First-principles data

* La3Pd8Cu (Cm), neutral Pd vacancy (site 1 of 4), 36-atom cell, from the pure elements: r2SCAN+SOC (remark: doubtful: it includes the strain energy of another functional's geometry) formation energy 1.39 eV
* Ti$_{8}$C$_{2}$N (C2/m): DFT (PBEsol) volume 13.5 Å³ per atom
* Mg$_{8}$Pd$_{2}$Sn$_{3}$(100) (Cmmm), 4.3 Å thick layer: r2SCAN+rVV10 (remark: doubtful: it includes the strain energy of another functional's geometry) surface energy 0.67 J/m²
* CaAg2In5 (Immm): DFT-LDA density of states within about 0.4 eV of the Fermi level 0.325 states/eV per atom
* Mg2IrZn2 (C2/c): PET-OMAD-S (machine-learned potential) volume 15.3 Å³ per atom
* marcasite-type NiSe$_{2}$(100) (Pnnm), 4.8 Å thick layer: r2SCAN meta-GGA work function 4.99 eV
* Fe$_{7}$Co (Fmmm): r2SCAN meta-GGA (remark: doubtful: it relaxed to a cell whose proportions differ from the given one's by over 8%) volume 11.9 Å³ per atom
* RhNi$_{2}$Te$_{6}$(11$\bar{2}$0) (P$\bar{3}$1m), 10.1 Å thick layer: r2SCAN meta-GGA work function 4.88 eV
* ordered GeS$_{1.5}$Te$_{0.5}$, ultrathin sheet: DFT (PBEsol) formation energy -0.18 eV per atom
* Pb6Se5 (C2/m): DFT (PBEsol) calculated band gap 0.00 eV
* TiCu$_{3}$Zn$_{4}$ (P4/mmm), Fe replacing Cu (Fe$_{\mathrm{Cu}}$) (site 3 of 3), 1 of 12 replaced: DFT (PBEsol) density of states within about 0.4 eV of the Fermi level 0.565 states/eV per atom, spin polarisation near the Fermi level -10.64 %, net spin moment of the cell 3.716 μB, largest spin moment on one atom 2.547 μB
* Li$_{2}$ThAs$_{2}$ (P$\bar{3}$m1), Se replacing As (Se$_{\mathrm{As}}$), 1 of 18 replaced: SOGGA11 (remark: doubtful: it includes the strain energy of another functional's geometry) substitution energy -0.54 eV
* Zr$_{5}$Rh$_{2}$Pt (Fmmm), neutral B in an interstitial position (B$_{\mathrm{i}}$), 32-atom host supercell: r2SCAN+SOC density of states within about 0.4 eV of the Fermi level 0.997 states/eV per atom
* Cs2PbBr4 (C2/m), (100) surface, 12.5 Å film: HSE06 hybrid DFT surface energy 0.11 J/m²
* V$_{2}$MoMn(110) (F$\bar{4}$3m), 6.2 Å thick layer: N12 (remark: doubtful: it includes the strain energy of another functional's geometry) surface energy 3.17 J/m²
* ThCuAsO (P4/nmm): DFT (PBEsol) density of states within about 0.4 eV of the Fermi level 0.059 states/eV per atom